Simulation summary

| Formula | Symmetry | Theory | Result |
|---|---|---|---|
| TiRuO4 | I41/a | r2SCAN+U | ρ 5.58 g/cm3; E_compound − E_competing phases 42 meV/atom |
| Ga5InN4 | P-4m2 | r2SCAN | ρ 6.38 g/cm3; E_compound − E_competing phases 175 meV/atom; cohesion energy 3.92 eV atom⁻¹; density of states at the Fermi level 0.15 per eV per atom |
| Ti2RuO | Cmcm | r2SCAN | ρ 7.11 g/cm3; cohesion energy 6.38 eV atom⁻¹; density of states at the Fermi level 0.219 per eV per atom |
| MnVHfC | I4mm | r2SCAN | ρ 9.24 g/cm3; E_compound − E_competing phases 108 meV/atom; cohesion energy 6.02 eV atom⁻¹; density of states at the Fermi level 0.35 per eV per atom |